Computed values

* monoclinic IrCoNi<sub>2</sub>Si<sub>4</sub> (space group Pm): PW91 volume 12.9 Å3/atom